DFT results

We ran r2SCAN+rVV10 with HSE06 band edges on H in an interstitial position (H(i)) in stibioclaudetite (SbAsO3) and found that its zero phonon line (hole capture at charge -1) is 2.93 eV, its relaxation energy (hole capture at charge -1) is 1.82 eV, its emission peak if radiative (hole capture at charge -1) is 1.11 eV and its emission width at 300 K (hole capture at charge -1) is 0.75 eV.

When P on Se's site in BaSe2 (C2/c) (in the growth that favours it most) is calculated with r2SCAN+rVV10 with HSE06 band edges, the formation energy with Fermi level in mid gap is 2.21 eV.

When the (20-1) surface of WAs2 (C2/m) (ending in As over As and W) is calculated with r2SCAN meta-GGA, the work function is 5.09 eV.

We ran r2SCAN with HSE06 band edges on In on Cd's site in CdGa4As4S (R3m) and found that its transition level above valence band (+1/0) is 1.23 eV and its transition level below conduction band (+1/0) is 0.01 eV.

When a vacant S site (Va(S)) in Dy2 S4 Zn1 (Pnma) (site 8d at 0.17 0.52 0.25, in the growth that favours it most) is calculated with r2SCAN with HSE06 band edges (remark: further charges may be stable), the formation energy with Fermi level in mid gap is 1.50 eV.

When a substitutional Be impurity at the B site (Be(B)) in Al2 B2 Ba1 O7 (R32) (in the growth that favours it most) is calculated with r2SCAN with HSE06 band edges (remark: further charges may be stable), the formation energy with Fermi level at valence band top (charge 0) is 2.03 eV and the formation energy with Fermi level at valence band top (charge -1) is 4.22 eV.

When the (001) facet of Er1 P1 Pd1 (Pnma) (Pd-terminated, with P beneath) is calculated with r2SCAN meta-GGA, the tensile surface stress averaged over directions is 1.1 N/m.

When a substitutional La impurity at the Y site (La(Y)) in B-type Y2O3 (site 4i at 0.14 0 0.49) is calculated with r2SCAN with HSE06 band edges, the unpaired electrons (charge +1) is 1, the unpaired electrons (charge 0) is 0.00, the unpaired electrons (charge -1) is 1 and the unpaired electrons (charge -2) is 0.00.